DFT results

Within GGA-PBE, NiTeTh2 [#62] is found to have a D_calc of 10.48 g/cc, a decomposition energy (negative if stable) of 51 meV atom⁻¹, a cohesive energy per atom of 5.65 eV atom⁻¹ and a DOS at the Fermi level of 0.83 per eV per atom.
F3Fe2O [#2] was studied in r2SCAN+U, where its D_calc equals 4.44 g/cc and its decomposition energy (negative if stable) equals 30 meV atom⁻¹.
Within GGA-PBE, LiMn6Ge4Si2 [P6/mmm] is found to have a formation energy per atom of -0.21 eV atom⁻¹.
Within r2SCAN+rVV10, BrCaHSe [#186] is found to have a formation energy per atom of -1.39 eV atom⁻¹.
Li2CrVO4 [C2/m] was studied in r2SCAN+U, where its ferromagnetic stabilization energy at fixed geometry equals -67.9 meV per magnetic atom, its Δ(E_↑↓ − E_↑↑) per 1% increase in cell volume equals 4.06 meV per magnetic atom, its ratio of local moment magnitudes in the ferromagnetic state to those in the antiferromagnetic state equals 1.03, its relative volume difference between parallel and antiparallel spin alignments (parallel minus antiparallel) equals 1.35 %, its relative decrease in the AFM stabilization energy for a 1% volume expansion equals 6.0 % and its energy difference EFM − E_AFM at the same geometry equals 68 meV per magnetic atom.
copper strontium tin selenide (SrCu2SnSe4) [#40] was studied in r²SCAN, where its cell volume per atom equals 25.1 Å³ per atom.
Within GGA-PBEsol, B3BeCo3Ni [#11] is found to have a D_calc of 7.37 g/cc and a DOS at the Fermi level of 0.09 per eV per atom.
Within HSE06 (with PBE's spin-orbit coupling added), BiRhZr [#216] (gap: HSE06, wavelength: 589, thickness: 500) is found to have a calculated difference between the minimum direct and fundamental band gaps including spin–orbit coupling of 0.51 eV.